DFT results

crystal & case & functional & remark & result \\
\hline
bare NiAl(110) & N atom (bonded to 3 C and Al) of intact adsorbed AlH3(NMe3), coverage 1.08 per nm² & PBEsol ΔSCF on r²SCAN+rVV10 geometries & its lab check passed, but had no case like this; the hole is probably overscreened in this small cell & N 1s core-level binding energy (CLBE, Fermi-level reference, aligned to one measured peak) 401.56 eV \\
CoSi2(111) (bare, Si-Co-Si termination) & N atom (in H7NSi3; bonded to 3 Si, and to Si of the surface) of reacted trisilylamine (split into H7NSi3 (on Co and Si), H (on Co) and H (on Co and Si)), coverage 0.91 per nm² & PBEsol ΔSCF on r²SCAN+rVV10 geometries & its lab check passed, but had no case like this; other products may be lower & N 1s core-level binding energy (CLBE, Fermi-level reference, aligned to one measured peak) 398.15 eV \\
Mo(110) surface with a 1/2 ML (2×1) oxygen overlayer in threefold sites & N atom (in N2; bonded to N) of reacted N2O (split into N2 (on Mo) and O (on Mo)), coverage 0.89 per nm² & PBEsol ΔSCF on r²SCAN+rVV10 geometries & other products may be lower & N 1s core-level binding energy (CLBE, Fermi-level reference, aligned to one measured peak) 398.95 eV \\
hydroxylated monoclinic HfO2(-111), with 2.3 terminal OH and 2.3 bridging OH per nm² & N atom (in C9H17HfN2O3; bonded to 2 C and Hf, and to Hf of the surface; one of 2 alike) of the adsorbed product of the step O-Hf(C5H5)(NMe2)2* + O3 → O-Hf(NMe2)2(C5H5O3)* (earlier: HfCp(NMe2)3 binds at O-H and loses NMe2 as HNMe2), coverage 0.76 per nm² & PBEsol ΔSCF on r²SCAN+rVV10 geometries & its lab check passed, but had no case like this; the product may have lower forms & N 1s core-level binding energy (CLBE, from the surface's pre-adsorption vacuum level, aligned to one measured peak) 403.19 eV \\
amorphous Si3N4 with 4.3 NH2 and 4.3 NH per nm² & N atom (bonded to 2 C and Sn, and to Si of the surface) of intact adsorbed Sn(NMe2)4, coverage 0.86 per nm² & PBEsol ΔSCF on r²SCAN+rVV10 geometries & its lab check passed, but had no case like this; one small patch, and a learned potential made the glass; the surface is metastable, as it has a lower form; partly dissociated, with a bond stretched by over 18%; a bond of the surface opens & N 1s core-level binding energy (CLBE, from the surface's pre-adsorption vacuum level, aligned to one measured peak) 403.67 eV; nitrogen 1s core-electron binding energy shift (ΔCEBE) from the same level in the substrate 2.50 eV \\
a-SiO2 with OH coverage of 4.1 nm⁻² & N atom (in C10H31N5Ta; bonded to H, 2 C and Ta) of reacted Ta(NMe2)5 (turned into C10H31N5Ta (with H from the slab, on O)), coverage 0.69 per nm² & PBEsol ΔSCF on r²SCAN+rVV10 geometries & its lab check passed, but had no case like this; one small patch, and a learned potential made the glass; the surface is metastable, as it has a lower form; other products may be lower & N 1s core-level binding energy (CLBE, from the surface's pre-adsorption vacuum level, aligned to one measured peak) 404.94 eV \\
adsorbate-free W(110) & N atom (bonded to 4 W of the surface) of adsorbed atomic N, coverage 0.88 per nm² & r²SCAN ΔSCF on r²SCAN+rVV10 geometries & its lab check passed, but had no case like this & N 1s core-level binding energy (CLBE, Fermi-level reference, aligned to one measured peak) 396.68 eV \\
TaN–monoclinic HfO2–TaN junction with all three layers (001)-oriented & N atom (bonded to 5 Ta at 2.03 to 2.15 Å; 4.3 Å into the electrode from the electrode's outer plane) in a stack & LAK ΔSCF on r²SCAN geometries & atoms' shifts narrowly missed their lab check; one small model of the interface; the stack has a lower, rebuilt form & N 1s core-electron binding energy (CEBE) from the Fermi level, with one-line calibration to experiment 397.34 eV; N 1s chemical shift from the mean binding energy in the electrode interior -0.29 eV \\
bare Si(100), with buckled dimers (p(2×2)) & N atom (bonded to O and Co, and to Si of the surface) of intact adsorbed Co(CO)3(NO), coverage 0.85 per nm² & r²SCAN ΔSCF on r²SCAN+rVV10 geometries & its lab check passed, but had no case like this; less sure, as electrons probably drifted into a level that the hole pulls down & N 1s core-level binding energy (CLBE, from the surface's pre-adsorption vacuum level, aligned to one measured peak) 402.96 eV \\
bare Rh(111) & N atom (bonded to N and C, and to Rh of the surface) of intact adsorbed benzotriazole, coverage 1.01 per nm² & r²SCAN ΔSCF on r²SCAN+rVV10 geometries & its lab check passed, but had no case like this & N 1s core-level binding energy (CLBE, Fermi-level reference, aligned to one measured peak) 398.55 eV \\
Ir(111) surface with a 1/4 ML (2×2) oxygen overlayer in fcc hollow sites & N atom (bonded to 2 C and Ta; N-C 1.40 to 1.46 Å, N-Ta 2.07 Å; one of 3 alike) of intact adsorbed Ta(NMe2)5, coverage 0.98 per nm² & PBEsol ΔSCF on r²SCAN+rVV10 geometries & its lab check passed, but had no case like this; at best metastable, as a reacted form is lower & N 1s core-level binding energy (CLBE, Fermi-level reference, aligned to one measured peak) 397.91 eV \\
bare, unpassivated (0001) surface of the α polymorph of Al2O3 & N atom (in C9H24HfN3; bonded to 2 C and Hf, and to Al of the surface; one of 2 alike) of the adsorbed product of the step Hf(NEtMe)4 → Hf(NEtMe)3* + NEtMe*, coverage 0.73 per nm² & r²SCAN ΔSCF on r²SCAN+rVV10 geometries & its lab check passed, but had no case like this; the product may have lower forms & N 1s core-level binding energy (CLBE, from the surface's pre-adsorption vacuum level, aligned to one measured peak) 403.53 eV \\